First-principles data

transition-state theory on r2SCAN+rVV10 (no better than guessing on published processes) predicts that the initial uptake of pentakis(dimethylamido)tantalum with no inhibitor on clean TiN(100) versus amorphous SiO2 with a surface OH density of 4.1 per nm² (P_prec = 10 Pa) (remark: this method missed its lab check on sticking probabilities; first steps on ideal surfaces, not a film's selectivity; one patch of a glass that a learned potential made; the limits are for a further step that takes 1 s or no time; the slab has a lower form; this approach missed its lab check on selectivity) has a lower limit of log10 of the uptake rate on TiN(100) over that on SiO2 (150 °C) of -2.1, a lower limit of log10 of the uptake rate on TiN(100) over that on SiO2 (250 °C) of -5.8, a lower limit of log10 of the uptake rate on TiN(100) over that on SiO2 (350 °C) of -8.4, a upper limit of log10 of the uptake rate on TiN(100) over that on SiO2 (150 °C) of 0.0, a upper limit of log10 of the uptake rate on TiN(100) over that on SiO2 (250 °C) of -0.3 and a upper limit of log10 of the uptake rate on TiN(100) over that on SiO2 (350 °C) of -1.5.